We ran HSE06-D3(BJ)//r²SCAN+rVV10 on the etch step (*NH)(*O)2SiF + HF(g) + HF(g) → (*O)2SiF2···*NH2 + HF(g) (HF adding across the Si-N back bond, with a second HF as the proton's relay; NH in place of one of the site's O neighbours) on silanol-terminated alpha-cristobalite SiO2 (101) surface, 4.9 OH nm⁻², all single silanols (simulation cell with a 1.63 nm² cross-section parallel to the surface) (remark: not checked against measurements) and found that its co-adsorption energy of both molecules before reaction (negative if bound) is -0.98 eV, its E_rxn, isolated reactants to isolated products is -0.21 eV, its overall reaction energy at the most favorable site found, separated reactants to separated products is -0.46 eV and its energy of the adsorbed product state with respect to the separated reactants is -0.72 eV.
We ran rev-vdW-DF2//r²SCAN+rVV10 on the etch step (*Si)2(*SiH)SiF + HF(g) + HF(g) → (*Si)(*SiH)SiF2 + *SiH + HF(g) (HF breaking the Si-Si back bond, with a second HF as the proton's relay) on Si(100)-(2×1) surface with every surface dimer terminated by one H per atom (simulation cell with a 1.18 nm² cross-section parallel to the surface) (remark: not checked against measurements) and found that its co-adsorption energy of both molecules before reaction (negative if bound) is -0.70 eV, its E_rxn, isolated reactants to isolated products is -0.74 eV, its energy of the adsorbed product state with respect to the separated reactants is -0.99 eV and its E_des(product) is 0.25 eV.
We ran r²SCAN+rVV10 on the reaction N-SiH3* + NH3 + NH3 → N-SiH2(NH2)* + H2 + NH3 (co-reactant's ligand exchange; following N-H* + SiH3(NiPr2) → N-SiH3* + HNiPr2; the grafted Si is bonded to one NH of the surface) on β-Si3N4(0001) surface with 6.0 NH2/nm² and 6.0 NH/nm² (cell cross-section 1.50 nm² parallel to the surface) (remark: not checked against measurements) and found that its co-adsorption energy of both molecules before reaction, negative if bound is -0.70 eV, its energy of reaction between isolated reactants and isolated products is -0.51 eV, its pre-desorption reaction energy, from separated reactants to adsorbed products is -0.93 eV and its total desorption energy of the two gaseous products is 0.42 eV.